DFT results

| Formula | Space group | System | Theory | Remark | Result |
|---|---|---|---|---|---|
| gallium interstitial in amorphous Ta50Si20N30 | - | largest-void insertion with ionic relaxation, mean of the per-site values | PBEsol on r2SCAN geometries | not checked against measurements; a learned potential made the glass | dissolution energy relative to bulk Ga 0.72 eV |
| zirconium(III) nitride | Fm-3m, #225 | substitutional iridium impurity at the zirconium site | RPBE on r2SCAN geometries | not checked against measurements | Ir impurity formation energy, referenced to bulk Ir and bulk Zr 5.22 eV |
| ZrSiO4 with an amorphous structure | - | one Kr atom, min.-energy site, 1 cell, d(center–nearest atom) = 2.37 Å in pristine glass, min. contact d(Kr···O) = 2.79 Å | r2SCAN on r2SCAN+rVV10 geometries | not checked against measurements; a learned potential made the glass | binding energy of the dissolved species in the host (free gas as zero, negative if bound) 0.91 eV |
| an extra Ga atom in silicon-rich hydrogenated amorphous silicon nitride (SiN:H) with 13% H | - | charge 0, mean over cells' lowest sites | r2SCAN+rVV10 on r2SCAN geometries | not checked against measurements; the glass is a bond-switching model | dissolution energy relative to bulk Ga 1.63 eV; insertion energy relative to an isolated Ga atom -1.40 eV |
| rhodium interstitial in amorphous HfAl2O5 | - | +1 charge state, Fermi level at the middle of the gap, averaged over supercells using the most stable site in each | PBEsol on r2SCAN geometries | not checked against measurements; a learned potential made the glass; the glass settled further in some cells | dissolution energy relative to bulk Rh 2.47 eV; insertion energy relative to an isolated Rh atom -4.20 eV |
| trimolybdenum silicide | Pm-3n, #223 | Cl at a vacancy trap on the Mo sublattice, Cl coordinated by 6 Mo and 3 Si, vacancy formation energy included, Cl from HCl releasing H2, removed Mo referenced to elemental Mo | r2SCAN+rVV10 on rescaled r2SCAN geometries | not checked against measurements | solution energy E_sol excluding zero-point energy 4.86 eV; impurity solution energy after r2SCAN zero-point correction 4.86 eV |
| iridium monosilicide | Pnma, #62 | substitutional vanadium impurity at the silicon site | PBEsol on r2SCAN geometries | not checked against measurements | V impurity formation energy, referenced to bulk V and bulk Si 1.61 eV |
| ruthenium monosilicide | Pm-3m, #221 | substitutional antimony impurity at the silicon site, element-rich limits at μi = μi(pure element) or where a vacancy formation energy reaches zero, other compounds neglected | PBEsol on r2SCAN geometries | not checked against measurements | solution energy of Sb under Ru-rich conditions, relative to bulk Sb 2.01 eV; solution energy of Sb under Si-rich conditions, relative to bulk Sb 2.93 eV |
| Mo-Al compound Mo3Al | Pm-3n, #223 | substitutional gallium impurity at the aluminum site | optB86b-vdW on r2SCAN geometries | not checked against measurements | Ga impurity formation energy, referenced to bulk Ga and bulk Al 0.25 eV |
| ZrB2 | P6/mmm | C trapped at a vacancy of B, C next to 3 B, including the vacancy's formation, C taken from diamond, removed B referred to the pure element | r2SCAN+rVV10 on rescaled r2SCAN geometries | not checked against measurements | solution energy E_sol excluding zero-point energy 1.79 eV |
| columbium | Im-3m, #229 | substitutional potassium impurity | r2SCAN meta-GGA | not checked against measurements | dissolution energy of K, referenced to bulk K 5.45 eV |
| amorphous Sc2O3 | - | one triplet O2 molecule, at one cell's lowest site, centred 2.09 Å from the nearest atom of the undisturbed glass, closest contact O to O 2.22 Å | rev-vdW-DF2 on r2SCAN+rVV10 geometries | not checked against measurements; a learned potential made the glass; the search can miss sites where the gas takes an electron or reacts; the gas is partly an ion, which semilocal DFT favours; some of the gas's spin passes to the glass | binding energy of the dissolved species in the host (free gas as zero, negative if bound) 1.34 eV |
| titanium(IV) carbide | Fm-3m, #225 | Cl at a vacancy trap on the C sublattice, 6 Ti and 12 C around Cl, counting C vacancy formation relative to pure C, Cl supplied by HCl with loss of H2 | PBEsol on rescaled r2SCAN geometries | not checked against measurements | solution energy E_sol excluding zero-point energy 1.28 eV; impurity solution energy after r2SCAN zero-point correction 1.30 eV |
| nickel disilicide | Fm-3m, #225 | silver interstitial | r2SCAN meta-GGA | not checked against measurements; it pushes an atom of Si off its site | dissolution energy of Ag, referenced to bulk Ag 4.66 eV |
| W2C | P-31m | Cr on W's site, rich limits set by the pure elements or spontaneous vacancies, ignoring other compounds | PBEsol on r2SCAN geometries | not checked against measurements | solution energy of Cr under W-rich conditions, relative to bulk Cr 0.06 eV; solution energy of Cr under C-rich conditions, relative to bulk Cr -0.04 eV |
| an extra Ru atom in amorphous SrTiO3 | - | charge 0, mean over cells' lowest sites | r2SCAN meta-GGA | not checked against measurements; a learned potential made the glass | dissolution energy relative to bulk Ru 2.60 eV; insertion energy relative to an isolated Ru atom -3.67 eV |